Calculated properties

r2SCANh predicts that Au2Bi3 (P63/mmc) has a magnetization M of 0.00 μB per atom. r2SCAN predicts that ordered Sr0.5Ca0.5N (C2/m) has a magnetization M of 0.00 μB per atom. r2SCAN predicts that ZrAl2Ge (I4/mmm) has a magnetization M of 0.00 μB per atom. r2SCAN+U predicts that MgTiMoP3O12 (R3c) (remark: the magnetic order is undecided) has a magnetization M of 0.17 μB per atom. r2SCAN predicts that intermetallic Nb8Rh23Zn (P4/mmm) has a magnetization M of 0.00 μB per atom. r2SCAN gives intermetallic TbIrIn (P-62m) (remark: 4f moments left out) a magnetization M of 0.00 μB per atom. r2SCAN gives Bi3NaO4Br2 (Cmcm) a magnetization M of 0.00 μB per atom. r2SCAN+U gives Sr16Cu7TiO28 (P1) (remark: the magnetic order is undecided) a magnetization M of 0.02 μB per atom.